1T-HfTe2 (space group P-3m1), Ca substituting for Hf, 1 in 9 by HSE06+D3(BJ) => substitution energy E_sub 0.46 eV